DFT results

With r²SCAN, we obtain for orthorhombic Pd8Au2P (Immm, #71) a Pd 4d PDOS per atom integrated over occupied states of 9.3, a Pd 4d-band center vs. EF (occupied states) of -2.50 eV, an Au 5d PDOS per atom integrated over occupied states of 9.7, an Au 5d-band center vs. EF (occupied states) of -4.00 eV, a P 3p PDOS per atom integrated over occupied states of 3.2 and a P 3p-band center vs. EF (occupied states) of -5.70 eV.

With r²SCAN+rVV10, we obtain for monoclinic ZnTi2Sn2O7 (C2/c, #15) a Zn 3d PDOS per atom integrated over occupied states of 9.9, a centre of gravity of the occupied Zn 3d states with respect to the top of the valence band of -4.88 eV, a Ti 3d PDOS per atom integrated over occupied states of 2.1, a centre of gravity of the occupied Ti 3d states with respect to the top of the valence band of -3.45 eV, a Sn 5s PDOS per atom integrated over occupied states of 1.6 and a centre of gravity of the occupied Sn 5s states with respect to the top of the valence band of -3.49 eV.

With r²SCAN, we obtain for triclinic Yb4Hf3O12 (P-1, #2) an O 2p PDOS per atom integrated over occupied states of 4.9 and a centre of gravity of the occupied O 2p states with respect to the top of the valence band of -2.65 eV.

With r²SCAN, we obtain for InAl2N3 (Cmc21) a N 2p PDOS per atom integrated over occupied states of 4.5 and a centre of gravity of the occupied N 2p states with respect to the top of the valence band of -2.12 eV.

With r²SCAN, we obtain for tetragonal SrHfPt2 (P4/mmm, #123) a Hf 5d PDOS per atom integrated over occupied states of 3.0, a Hf 5d-band center vs. EF (occupied states) of -3.42 eV, a Pt 5d PDOS per atom integrated over occupied states of 9.1 and a Pt 5d-band center vs. EF (occupied states) of -3.51 eV.

Calculations on monoclinic PtCu5 (Cm, #8) with r²SCAN yield a Pt 5d PDOS per atom integrated over occupied states of 9.2, a Pt 5d-band center vs. EF (occupied states) of -3.40 eV, a Cu 3d PDOS per atom integrated over occupied states of 9.8 and a Cu 3d-band center vs. EF (occupied states) of -2.79 eV.

Calculations on monoclinic ZnNi3(P2O7)2 (P21/c, #14) with r²SCAN+U yield an O 2p PDOS per atom integrated over occupied states of 5.1 and a centre of gravity of the occupied O 2p states with respect to the top of the valence band of -3.29 eV.

Calculations on Ca2Au7Sn (P-4m2) with r²SCAN yield an Au 5d PDOS per atom integrated over occupied states of 9.8, an Au 5d-band center vs. EF (occupied states) of -4.58 eV, a Sn 5s PDOS per atom integrated over occupied states of 1.7, a Sn 5s-band center vs. EF (occupied states) of -7.33 eV, a Sn 5p PDOS per atom integrated over occupied states of 3.0 and a Sn 5p-band center vs. EF (occupied states) of -3.64 eV.

With r²SCAN, we obtain for tetragonal Mg3Zn2In (P4/mmm, #123) a Zn 3d PDOS per atom integrated over occupied states of 10, a Zn 3d-band center vs. EF (occupied states) of -7.73 eV, an In 5s PDOS per atom integrated over occupied states of 1.5, an In 5s-band center vs. EF (occupied states) of -5.49 eV, an In 5p PDOS per atom integrated over occupied states of 2.9 and an In 5p-band center vs. EF (occupied states) of -3.10 eV.

Calculations on orthorhombic Y6Ag5Ga (Cmmm, #65) with r²SCAN yield a Ga 4p PDOS per atom integrated over occupied states of 2.7 and a Ga 4p-band center vs. EF (occupied states) of -1.83 eV.

Calculations on monoclinic KSr2PuBr8 (P2/m, #10) with r²SCAN+U yield a K 3p PDOS per atom integrated over occupied states of 6.0, a centre of gravity of the occupied K 3p states with respect to the top of the valence band of -12.21 eV, a Pu 6d PDOS per atom integrated over occupied states of 1.8, a Pu 5f PDOS per atom integrated over occupied states of 5.2, a centre of gravity of the occupied Pu 5f states with respect to the top of the valence band of -0.59 eV and a Br 4p PDOS per atom integrated over occupied states of 5.6.

Calculations on triclinic Sb2XeF14 (P-1, #2) with r²SCAN+rVV10 yield a Sb 5s PDOS per atom integrated over occupied states of 0.6, a centre of gravity of the occupied Sb 5s states with respect to the top of the valence band of -7.43 eV, a Sb 5p PDOS per atom integrated over occupied states of 0.8, a centre of gravity of the occupied Sb 5p states with respect to the top of the valence band of -4.04 eV, a Xe 5p PDOS per atom integrated over occupied states of 3.3 and a centre of gravity of the occupied Xe 5p states with respect to the top of the valence band of -4.29 eV.

With r²SCAN, we obtain for tetragonal MnPd9Sb2 (P4/mmm, #123) a Sb 5p PDOS per atom integrated over occupied states of 3.0 and a Sb 5p-band center vs. EF (occupied states) of -4.96 eV.

Calculations on tetragonal Ti5NbAl4 (P4/mmm, #123) with r²SCAN yield a Ti 3d PDOS per atom integrated over occupied states of 3.0, a Ti 3d-band center vs. EF (occupied states) of -1.48 eV, a Nb 4d PDOS per atom integrated over occupied states of 4.5, a Nb 4d-band center vs. EF (occupied states) of -1.40 eV, an Al 3p PDOS per atom integrated over occupied states of 2.4 and an Al 3p-band center vs. EF (occupied states) of -2.95 eV.

Calculations on GaAm2SbO7 (Imma) with r²SCAN yield a Ga 4s PDOS per atom integrated over occupied states of 0.5, a centre of gravity of the occupied Ga 4s states with respect to the top of the valence band of -7.21 eV, a Ga 4p PDOS per atom integrated over occupied states of 0.8, a centre of gravity of the occupied Ga 4p states with respect to the top of the valence band of -5.40 eV, an Am 6d PDOS per atom integrated over occupied states of 1.1 and a centre of gravity of the occupied Am 6d states with respect to the top of the valence band of -5.03 eV.

Calculations on rhombohedral La4MgIn2 (R-3m, #166) with r²SCAN yield an In 5p PDOS per atom integrated over occupied states of 2.4 and an In 5p-band center vs. EF (occupied states) of -1.34 eV.

With r²SCAN+U, we obtain for tetragonal Ba2LaUO6 (I4/m, #87) a U 6d PDOS per atom integrated over occupied states of 1.6, a centre of gravity of the occupied U 6d states with respect to the top of the valence band of -3.83 eV, a U 5f PDOS per atom integrated over occupied states of 2.6, a centre of gravity of the occupied U 5f states with respect to the top of the valence band of -1.57 eV, an O 2p PDOS per atom integrated over occupied states of 4.8 and a centre of gravity of the occupied O 2p states with respect to the top of the valence band of -2.81 eV.

With r²SCAN+rVV10, we obtain for C14H13NO3S (P-1) a C 2p PDOS per atom integrated over occupied states of 2.8, a centre of gravity of the occupied C 2p states with respect to the top of the valence band of -4.35 eV, a H 1s PDOS per atom integrated over occupied states of 0.7, a centre of gravity of the occupied H 1s states with respect to the top of the valence band of -5.40 eV, an O 2p PDOS per atom integrated over occupied states of 4.7 and a centre of gravity of the occupied O 2p states with respect to the top of the valence band of -3.35 eV.

With r²SCAN, we obtain for tetragonal Tb2O2Te (I4/mmm, #139) a Tb 5d PDOS per atom integrated over occupied states of 1.4, a centre of gravity of the occupied Tb 5d states with respect to the top of the valence band of -4.08 eV, an O 2p PDOS per atom integrated over occupied states of 4.9, a centre of gravity of the occupied O 2p states with respect to the top of the valence band of -4.05 eV, a Te 5s PDOS per atom integrated over occupied states of 1.7 and a centre of gravity of the occupied Te 5s states with respect to the top of the valence band of -10.53 eV.

Calculations on monoclinic NaCuPaSe4 (P21/m, #11) with r²SCAN yield a Cu 3d PDOS per atom integrated over occupied states of 9.6, a Cu 3d-band center vs. EF (occupied states) of -2.82 eV, a Pa 6d PDOS per atom integrated over occupied states of 2.8, a Pa 5f PDOS per atom integrated over occupied states of 1.7, a Pa 5f-band center vs. EF (occupied states) of -1.85 eV and a Se 4p PDOS per atom integrated over occupied states of 4.5.

Calculations on Cs3KCr2O8 (P-3m1) with r²SCAN yield an O 2p PDOS per atom integrated over occupied states of 4.8 and a centre of gravity of the occupied O 2p states with respect to the top of the valence band of -1.57 eV.

With r²SCAN+rVV10, we obtain for monoclinic CsRbWSe4 (P21/m, #11) a Cs 5p PDOS per atom integrated over occupied states of 6.0, a centre of gravity of the occupied Cs 5p states with respect to the top of the valence band of -7.78 eV, a Rb 4p PDOS per atom integrated over occupied states of 6.0, a centre of gravity of the occupied Rb 4p states with respect to the top of the valence band of -10.25 eV, a W 5d PDOS per atom integrated over occupied states of 4.7 and a Se 4p PDOS per atom integrated over occupied states of 4.6.

With r²SCAN, we obtain for monoclinic LaSc3(BO3)4 (C2/c, #15) a B 2p PDOS per atom integrated over occupied states of 1.0, a centre of gravity of the occupied B 2p states with respect to the top of the valence band of -4.41 eV, an O 2p PDOS per atom integrated over occupied states of 4.9 and a centre of gravity of the occupied O 2p states with respect to the top of the valence band of -2.72 eV.

With r²SCAN+rVV10, we obtain for triclinic C28H22N8O6 (P-1, #2) a C 2p PDOS per atom integrated over occupied states of 2.7, a centre of gravity of the occupied C 2p states with respect to the top of the valence band of -4.87 eV, a H 1s PDOS per atom integrated over occupied states of 0.7, a centre of gravity of the occupied H 1s states with respect to the top of the valence band of -5.46 eV, an O 2p PDOS per atom integrated over occupied states of 4.6 and a centre of gravity of the occupied O 2p states with respect to the top of the valence band of -4.09 eV.